Calculated properties

Task: estimate the r2SCAN+rVV10//rev-vdW-DF2 result for the reaction cyclo[CCHCHCHCH]* → cyclo[CCCHCHCH]* + H* on Al/Cu-terminated θ-CuAl2(101) (remark: the same calculation in rev-vdW-DF2 missed its lab check).
Answer: E_a from the adsorbed reactant 1.38 eV

Task: estimate the rev-vdW-DF2 result for the elementary step HCOOH* → HCO* + OH* on Ru(0001) at an O precoverage of 5.9 nm⁻² (A = 1.02 nm²) (remark: this method missed its lab check on clean surfaces' barriers; the barrier may be too high, as the path starts above the reactants' lowest state).
Answer: E_a from the adsorbed reactant 0.84 eV, reverse reaction barrier with respect to separately adsorbed products 0.77 eV and E_TS(covered) − E_TS(clean), both relative to the gas phase 0.42 eV

Task: estimate the rev-vdW-DF2 result for the reaction SiH2I2* → SiHI2* + H* on Si-terminated CoSi2(111) precovered with 1.8 PF3 per nm² (1.12 nm² cell) (remark: this method missed its lab check on clean surfaces' barriers).
Answer: E_a from the adsorbed reactant 0.52 eV and reverse reaction barrier with respect to separately adsorbed products 1.50 eV

Q: What does optB88-vdW//rev-vdW-DF2 give for the reaction Hf(HCl)CpNCl* → HfCpNCl* + HCl* on Hf/N-terminated HfN(100) (remark: the same calculation in rev-vdW-DF2 missed its lab check; an earlier saddle may be higher; a reactant or product has no intact minimum)?
A: The E_a from the adsorbed reactant is 0.25 eV.

Task: estimate the rev-vdW-DF2 result for the decomposition of surface-bound Ir(CH2CHCH2)3 to surface-bound Ir(CH2CHCH2)2(CH2CCH2) and H on Ir(211) with 2.2 coadsorbed CH2CHCH2 per nm² (A = 1.82 nm²) (remark: this method missed its lab check on clean surfaces' barriers).
Answer: E_a from the adsorbed reactant 0.78 eV, transition-state energy relative to the gas-phase reactant -1.91 eV and E_TS(covered) − E_TS(clean), both relative to the gas phase 2.38 eV

Q: What does rev-vdW-DF2 give for the fragmentation of adsorbed Al(C2H5)2Cl into Al(C2H5)Cl and C2H5 adspecies on Al-terminated NiAl(100) (remark: this method missed its lab check)?
A: The E_a from the adsorbed reactant is 0.17 eV and the transition-state energy relative to the gas-phase reactant is -1.92 eV.

Q: What does rev-vdW-DF2 give for the decomposition of surface-bound HCHO to surface-bound HCO and H on Mo(110) with 1.7 coadsorbed C6H6 per nm² (A = 1.75 nm²) (remark: this method missed its lab check on clean surfaces' barriers)?
A: The E_a from the adsorbed reactant is 0.39 eV and the reverse reaction barrier with respect to separately adsorbed products is 0.88 eV.

Q: What does r2SCAN+rVV10//rev-vdW-DF2 give for the decomposition of AlI3* to AlI2* + I* over Al/Rh-terminated RhAl(110) in the presence of preadsorbed atomic chlorine (5.9 atoms/nm²) (A = 1.01 nm²) (remark: the same calculation in rev-vdW-DF2 missed its lab check on clean surfaces' barriers; an adsorbate has partly split; a ligand has nearly left the adsorbed molecule; the saddle has no imaginary mode on a rigid slab)?
A: The E_a from the adsorbed reactant is 0.54 eV.

Q: What does RPBE//rev-vdW-DF2 give for the reaction CH3CH2CHC* → CH3CHCHC* + H* on Al/Ru-terminated RuAl(110)?
A: The E_a from the adsorbed reactant is 0.80 eV.

Q: What does r2SCAN+rVV10//rev-vdW-DF2 give for the reaction cyclo[CH(SiI2)CHCHCHCH]* → cyclo[CH(SiI)CHCHCHCH]* + I* on Si-terminated hexagonal MoSi2(10-11) (remark: the same calculation in rev-vdW-DF2 missed its lab check; the surface itself rearranges; the saddle has no imaginary mode on a rigid slab; the barrier may be too low, as DFT didn't follow the whole path)?
A: The E_a from the adsorbed reactant is 0.33 eV.

Q: What does r2SCAN+rVV10//rev-vdW-DF2 give for CHNC* → CH* + CN* on Pt(111) (remark: the same calculation in rev-vdW-DF2 missed its lab check)?
A: The E_a from the adsorbed reactant is 0.81 eV.

Q: What does optB88-vdW//rev-vdW-DF2 give for the reaction Rh(C2H4)2(acac)* → Rh(C2H4)(acac)* + C2H4* on Rh(211) precovered with 7.9 O per nm² (1.78 nm² cell, acac: acetylacetonate) (remark: the same calculation in rev-vdW-DF2 missed its lab check on clean surfaces' barriers; the surface itself rearranges; DFT didn't follow the whole path)?
A: The E_a from the adsorbed reactant is 1.24 eV.